Simulation summary

Crystal; Space group; Case; Functional; Remark; Relative permittivity ε_r (electronic contribution, averaged over directions); Direction-averaged n(0)
RbK2Ag3Sb2; #166; -; r2SCAN; -; 7.538; 2.746
CaInICl2; #36; -; PBEsol; -; 4.404; 2.099
chalcopyrite AgAlTe2; -; -0.8% uniaxial strain along [110]; PBEsol; doubtful; 9.135; 3.022
Rb2H2S; #15; on the lattice of K2H2S; r²SCAN+D3(BJ); -; 3.304; 1.818
Rb2NaRhI4Br2; C2/m; at 2 GPa; PBEsol; doubtful; 5.232; 2.287
Ag2GaBSSe3; #1; -1% biaxial strain in the (001) plane; PBEsol; doubtful; 9.235; 3.039
Cu3Au3As2; Fmmm; -; PBEsol; doubtful; 11.98; 3.461
Cs2Rb2BeAsP; #160; +2.25% biaxial strain in the (0001) plane; PBEsol; doubtful; 4.918; 2.218